Calculated properties

[HSE06] MgSc4PdCu2 (space group R-3m), (11-20) surface, 9.3 Å film (remark: doubtful: it includes the strain energy of another functional's geometry): surface energy = 1.22 J/m²
[PBEsol] tetragonal tantalum mononitride (TaN) (space group I4_1md), (110) slab, t_film = 9.2 Å: surface energy = 3.31 J/m²
[PBEsol] monoclinic VZrSe4 (space group P2_1), (001) slab, t_film = 13.1 Å: surface energy = 0.92 J/m²
[PBEsol] tetragonal GaRh2CaSi (space group I4mm), (100) slab, t_film = 4.1 Å: surface energy = 1.72 J/m²
[PET-OMat-S (machine-learned potential)] tetragonal InPd2Y2 (space group P4/mbm), (100) slab, t_film = 3.8 Å: surface energy = 1.18 J/m²
[r2SCAN] YMnFeSi2 (space group I-4m2), (100) surface, 7.7 Å film (remark: doubtful: it includes the strain energy of another functional's geometry): surface energy = 2.06 J/m²
[MACE-MPA-0 (machine-learned potential)] hexagonal InZnSc (space group P6_3mc), (11-20) slab, t_film = 6.7 Å: surface energy = 1.06 J/m²
[r2SCAN+rVV10] hexagonal Co2NiGe2 (space group P-6m2), (11-20) slab, t_film = 5.8 Å (remark: not the ground state): surface energy = 1.74 J/m²
[PBEsol] tetragonal SnV8 (space group I4/mmm), (101) slab, t_film = 5.8 Å: surface energy = 2.45 J/m²
[HSE06] Sc2Pd2Sn (space group P4/mbm), (100) surface, 11.2 Å film (remark: doubtful: it includes the strain energy of another functional's geometry): surface energy = 1.42 J/m²
[PBEsol] tetragonal hafnia, (101) slab, t_film = 11.7 Å: surface energy = 1.24 J/m²
[r2SCAN+D3(BJ)] monoclinic AlSc2N3 (space group P2_1/m), (100) slab, t_film = 5.3 Å: surface energy = 4.07 J/m²
[HSE06] MnFe2PdNi2 (space group P4mm), (110) surface, 7.4 Å film (remark: doubtful: it includes the strain energy of another functional's geometry): surface energy = 1.60 J/m²
[PET-OMAD-S (machine-learned potential)] orthorhombic InMgBr3 (space group Pnma), (001) slab, t_film = 7.6 Å: surface energy = 0.08 J/m²
[PBEsol] rhombohedral AgPd4 (space group R-3m), (10-11) slab, t_film = 7.1 Å: surface energy = 1.83 J/m²
[PBEsol] trigonal TiCdTeO6 (space group P312), (11-20) slab, t_film = 7.7 Å: surface energy = 1.15 J/m²
[MACE-MPA-0 (machine-learned potential)] hexagonal SnCaLi (space group P-6m2), (11-20) slab, t_film = 4.9 Å: surface energy = 0.63 J/m²
[MACE-MPA-0 (machine-learned potential)] cubic diyttrium carbide (Y2C) (space group Fd-3m), (001) slab, t_film = 12.8 Å: surface energy = 0.87 J/m²
[PET-MAD-S 1.6 (machine-learned potential)] tetragonal Al4Pt4Ba (space group I4/m), (001) slab, t_film = 9.2 Å: surface energy = 1.24 J/m²
[SG4] tetragonal AlAg8 (space group I4/mmm), (001) slab, t_film = 8.1 Å (remark: doubtful: it includes the strain energy of another functional's geometry): surface energy = 1.19 J/m²
[r2SCAN] tetragonal YLa4Mg5 (space group P4/mmm), (101) slab, t_film = 11.4 Å: surface energy = 0.93 J/m²
[HISS] hexagonal Ga3RhIr2Zr3 (space group P-62m), (10-10) slab, t_film = 6.2 Å (remark: doubtful: it includes the strain energy of another functional's geometry): surface energy = 2.39 J/m²
[r2SCAN+D4] BeHgS2 (space group R3m), (11-20) surface, 7.5 Å film: surface energy = 0.25 J/m²
[PBEsol] hexagonal NbLaSi3 (space group P6_3/mmc), (11-20) slab, t_film = 6.2 Å: surface energy = 1.75 J/m²
[r2SCAN+SOC] LuAgTe2 (space group P-421m), (100) surface, 6.9 Å film (remark: doubtful: it includes the strain energy of another functional's geometry): surface energy = 0.39 J/m²
[HSEsol] cubic SnCuPdSc (space group F-43m), (110) slab, t_film = 6.8 Å (remark: doubtful: it includes the strain energy of another functional's geometry): surface energy = 1.46 J/m²
[r2SCAN] orthorhombic In5Ag2Sr (space group Immm), (010) slab, t_film = 12.2 Å: surface energy = 0.72 J/m²
[r2SCAN] Ni2Ge3O8 (space group C2/m), (110) surface, 9.8 Å film: surface energy = 1.37 J/m²
[r2SCAN+rVV10] hexagonal CrMoW2N4 (space group P-6m2), (11-20) slab, t_film = 7.0 Å: surface energy = 2.84 J/m²
[BLYP] orthorhombic HgCd4SSe4 (space group Imm2), (100) slab, t_film = 8.6 Å (remark: doubtful: it includes the strain energy of another functional's geometry): surface energy = 0.22 J/m²
[LDA] YIrGa (space group Pnma), (001) surface, 15.4 Å film (remark: doubtful: it includes the strain energy of another functional's geometry): surface energy = 1.89 J/m²
[MACE-MPA-0 (machine-learned potential)] tetragonal Cu2La3 (space group I4/mmm), (101) slab, t_film = 7.1 Å: surface energy = 0.82 J/m²